Simulation summary

With PBE0, we obtain for PbZrO₄ (space group P2/c) a total magnetic moment per atom of 0.00 μ_B/atom.
With r2SCAN, we obtain for Y₂BiO₂ (space group I4/mmm) a total magnetic moment per atom of 0.00 μ_B/atom.
With r2SCAN, we obtain for the (023) face of TmTa₂N₄ (space group Cmcm) a WF of 4.13 eV.
Calculations on CCTO (CCTO) with r2SCAN+U yield an E_f of -2.59 eV atom⁻¹.
Calculations on CaAg₄Al₈ (space group I4/mmm) with r2SCAN yield an average volume per atom of 17.6 Å3/atom.
With r2SCAN, we obtain for Mg₂GaSbN₄ (space group Pmn2₁) a lattice contribution to the thermal conductivity at 300 K, maximized over direction (Boltzmann equation, r2SCAN functional) of 76.82 W m-1 K-1.
Calculations on In₂SnSe (space group I4̄2d) with r2SCAN yield a phonon MFP at 50% of cumulative κL at 300 K from the Boltzmann transport equation with r2SCAN of 97.0 nm and a Γ_4ph/Γ_total of heat-carrying phonons at 300 K (r2SCAN, BTE) of 16.8 %.
Calculations on the (100) face of Na₆HgBi₅ (space group Cmmm) with r2SCAN yield a WF of 3.38 eV.
With r2SCAN+rVV10, we obtain for SrBi2 (space group Cmcm) an E_f of -0.72 eV atom⁻¹.
Calculations on MnIn₂F₆ (space group P1̄) with r2SCANh (remark: the magnetic order is undecided) yield a max. atomic moment of 4.15 μ_B, a magnetisation μ0M of 0.00 T and an energy of the lowest non-ferromagnetic order relative to the ferromagnetic state of -1 meV per magnetic atom.
With r2SCAN+rVV10, we obtain for the (101) surface of TaW8 (space group I4/mmm) a WF of 4.18 eV.
Calculations on La₃SiN (space group Pnma) (wavelength: 1550, thickness: 10) with PBEsol, from the optical spectrum yield a Drude plasma frequency of 2.39 eV.
Calculations on Cu₂MgSiSe₄ (space group Pmn2₁) with DD-r2SCANH with spin-orbit coupling yield a DD-r2SCANH minimum direct gap minus fundamental gap of 0.00 eV.
Calculations on Ba₂GaGeP (space group P2₁/m) with AMSET without the carriers' screening of phonons (r2SCAN's bands fitted to HSE06's, with spin-orbit coupling) yield an AMSET-calculated electron mobility μe at 600 K of 25 cm2/V·s, an AMSET power factor at 600 K and optimal electron doping of 17.4 μW/(cm K²), an AMSET-predicted Seebeck coefficient α at 600 K for 10¹⁹ cm⁻³ electron doping of -381 μV/K, a zT_max (n-type, 600 K, assumed κ_lat) of 0.74, an electron mobility μe at 600 K along the second-highest-mobility axis (AMSET) of 28 cm2/V·s and a Fröhlich scattering rate for electrons in the pristine material at 600 K of 120.3 per ps.
With Eliashberg theory (on r2SCAN's linear response, with PBEsol's spin-orbit correction), we obtain for Sr2Ta5O9 (space group P4/mmm) a linear specific heat coefficient γel (r2SCAN, incl. any SOC correction) of 6.16 mJ/(mol K²), an anisotropic Migdal–Eliashberg critical temperature Tc (r²SCAN, SOC-corrected where applicable) of 1.2 K, an electron-phonon coupling constant λ of 0.23, a Tc (iso. Eliashberg, r2SCAN, incl. any SOC correction) of 0.0 K, a λep⟨(ħω)²⟩ in r²SCAN, including any correction for spin–orbit coupling of 387 meV² and an ω_log of 29.3 meV.
With HSE06, we obtain for ZrV2O7 (space group Pa-3) an average volume per atom of 17.6 Å3/atom.